Computed values

Within r²SCAN+rVV10, a surface Ru atom (bonded to H and 9 Ru, and to C of the adsorbate; level with the adsorbate-free surface's top heavy atom; one of 2 alike) beside intact adsorbed Ta(NMe2)5 on pristine Ru(0001) (adsorbed at a surface density of 0.99 × 10¹⁴ per cm²) (remark: at best metastable, as a reacted form is lower) is found to have a bond length d(Ru-H) of 1.93 angstrom, a d_min(Ru–Ru) of 2.57 angstrom, a longest Ru–Ru bond length of 2.75 angstrom and a Ru–C(ads) bond length of 2.59 angstrom.